{"compound": "Au2SiSe3", "space_group": "Imm2", "method": "r2SCAN", "enthalpy of formation [eV/atom]": -0.1}
{"compound": "NiCo2Ga3", "space_group": "P4/mmm", "method": "PET-OMat-S (machine-learned potential)", "K0 [GPa]": 163}
{"compound": "NiCu2In4", "space_group": "R-3m", "system": "+3% biaxial strain parallel to (0001), zero out-of-plane strain", "method": "r2SCAN", "calculated band gap [eV]": 0.0}
{"compound": "AgTl4AlSe8", "space_group": "P-42m", "method": "PBEsol", "Hill-averaged shear modulus GH [GPa]": 12.46, "VRH-averaged elastic modulus E [GPa]": 32.33, "C11 [GPa]": 39.22, "C12 [GPa]": 22.54, "C13 [GPa]": 21.15, "C33 [GPa]": 32.94}
{"compound": "akimotoite (magnesium metasilicate)", "system": "uniaxially strained by -1.5% along [1-100]", "method": "PBEsol", "ε(0)": 10, "measured": "unstrained MgSiO3 (enstatite, Pbca): static permittivity = 8 (typical rounded value, at MHz to GHz)"}
{"compound": "Ba2GaAl7", "space_group": "P-4m2", "method": "OFR2", "enthalpy of formation [eV/atom]": -0.3}
{"compound": "Cd3Pt4Zn", "space_group": "I4/mmm", "method": "optPBE-vdW", "enthalpy of formation [eV/atom]": -0.4}
{"compound": "CaMnSn", "space_group": "P4/nmm", "system": "with the lattice vectors of CaRhSn", "method": "MACE-MPA-0 (machine-learned potential)", "softest optical mode frequency at q = 0 (negative if unstable) [cm⁻¹]": 49.64}